DFT results

formula & space group & system & theory & result \\
\hline
Zr$_{2}$MnNi$_{9}$ & #123 & - & r2SCAN & site moments (Zr) -0.05 μB; site moments (Mn) 3.72 μB \\
KCuPdF$_{6}$ & #3 & - & r2SCAN & nearest neighbours (Cu–F) 1.89 Å; nearest neighbours (Pd–F) 1.94 Å; nearest neighbours (K–F) 2.55 Å \\
Ba$_{2}$RhPd$_{3}$As$_{4}$ & #115 & - & r2SCAN & interband ε2 (0.5 eV) 36; interband ε2 (0.75 eV) 29; interband ε2 (1 eV) 25; interband ε2 (1.25 eV) 25; interband ε2 (1.5 eV) 15; interband ε2 (2 eV) 8.2 \\
V$_{2}$WI$_{12}$ & #12 & - & r2SCAN+U+rVV10 & magnetisation 0.088 T; spin polarisation at Fermi level 96 % \\
C$_{3}$H$_{2}$CuN$_{7}$ & #14 & - & r2SCAN+rVV10 shifted to the HSE06 gap & refractive index at 589 nm (at 37° from c) 1.74; refractive index at 589 nm (at 53° from a) 2.10; refractive index at 589 nm (along b) 2.14 \\
NaPaS$_{3}$ & #148 & - & r2SCAN+rVV10 & energy of formation -1.71 eV per atom \\
CsScInCl$_{6}$ & #149 & - & r2SCAN+rVV10 & hole mass (in the ab plane) 8.3 m_e \\
La4RhO7 & C2/m & - & r2SCAN & elastic constant (C44) 35.8 GPa; elastic constant (C55) 56.9 GPa; elastic constant (C66) 75.7 GPa; elastic constant (C15) 0.0 GPa; elastic constant (C25) -7.7 GPa; elastic constant (C35) 15.6 GPa \\
(NH4)2ReCl6 & Fm-3m & - & r2SCAN+rVV10 & mean field temperature 34 K; Curie Weiss temperature -102 K; magnon bandwidth 12 meV; fastest magnon speed 8.7 km/s \\
Ca$_{2}$Ag$_{5}$Zn & #63 & - & r2SCAN & colour CIELAB (L*) 92; colour CIELAB (a*) -1; colour CIELAB (b*) 2; colour CIELAB (C*) 2 \\
SrPbMnBr$_{6}$ & #163 & - & r2SCAN+U+rVV10 & distance to the next valence band of its spin 0.20 eV \\
CsLaS$_{2}$ & #166 & - & r2SCAN with spin–orbit coupling & valence split off energy 0.12 eV; valence spin splitting 0.00 meV; valence spin splitting coefficient α 0.00 eV Å; conduction spin splitting 0.00 meV; conduction spin splitting coefficient α 0.00 eV Å \\
Ti$_{2}$Ni$_{2}$Ga & #127 & - & r2SCAN & interband ε2 (3 eV) 17; interband ε2 (5 eV) 9.6 \\
Ca5Ge4 & C2/m & - & r2SCAN & elastic constant (C44) 42.8 GPa; elastic constant (C55) 39.1 GPa; elastic constant (C66) 39.2 GPa; elastic constant (C15) -6.5 GPa; elastic constant (C25) 5.4 GPa; elastic constant (C35) -19.1 GPa \\
Ni2HfSi & P63/mmc & - & r2SCAN & net moment 0.04 μB per atom \\
TiCrB$_{2}$ & #38 & - & r2SCAN & energy of formation -0.72 eV per atom \\
KTaOBr4 & C2 & - & r2SCAN+rVV10 & electrons per atom (filled shells, K 3p) 6.0; band centre from the valence band top (filled shells, K 3p) -11.93 eV; electrons per atom (filled shells, Ta 5d) 2.7; band centre from the valence band top (filled shells, Ta 5d) -3.08 eV; electrons per atom (filled shells, O 2p) 4.8; band centre from the valence band top (filled shells, O 2p) -3.13 eV \\
Rb2TlAlF6 & Fm-3m & - & r2SCAN shifted to the HSE06 gap with spin–orbit coupling & refractive index at long wavelengths 1.55; electronic permittivity 2.41; refractive index at 589 nm 1.57; Abbe number 44; onset of direct absorption at 1 per μm 6.25 eV; theoretical onset above band gap 0.16 eV \\
CsMnPuCl$_{6}$ & #149 & - & r2SCAN+U+rVV10 & volume 34.3 Å³ per atom \\
Y$_{3}$Pd$_{3}$Al$_{8}$ & #71 & - & r2SCAN & interband ε2 (0.5 eV) 39; interband ε2 (0.75 eV) 35; interband ε2 (1 eV) 42; interband ε2 (1.25 eV) 38; interband ε2 (1.5 eV) 35; interband ε2 (2 eV) 21 \\
CaNi2RuO6 & R3 & 99Ru Mössbauer spectrum & r2SCAN & isomer shift against Ru metal (Ru) 0.04 mm/s; quadrupole coupling (Ru) -0.25 mm/s; field gradient Vzz (Ru) -3.28 ×10²¹ V/m²; field gradient's asymmetry (Ru) 0.80 \\
C3H8AgN5S3 & C2/c & - & r2SCAN+rVV10 & field gradient Vzz (Ag) -12.3 ×10²¹ V/m²; field gradient's asymmetry (Ag) 0.96 \\
C$_{13}$H$_{12}$O$_{2}$S$_{2}$ & #2 & - & r2SCAN+rVV10 & distance to the next valence band 0.16 eV \\
Ti$_{2}$VIr$_{3}$ & #47 & - & r2SCAN & energy of formation -0.79 eV per atom \\